Computed values

Calculations on oxygen on Ru(0001) at +2% strain, after 3 L of O2 at 350 K with kinetic Monte Carlo on the mean of r2SCAN and BEEF-vdW yield an oxygen coverage of 0.28 ML.
With kinetic Monte Carlo on BEEF-vdW (Quantum ESPRESSO), we obtain for O/Rh(111) after exposure to 100 L of O$_{2}$ at 300 K an oxygen coverage of 0.40 ML.